Computed values

orthorhombic NbVSn2O8 (Immm) by DFT-PBEsol (remark: doubtful: the cell and its end members may not have kept one structure) → energy of mixing ΔE_mix (reference states: VSn3O8 and Nb3VO8, both in space group Immm) -11.62 meV atom⁻¹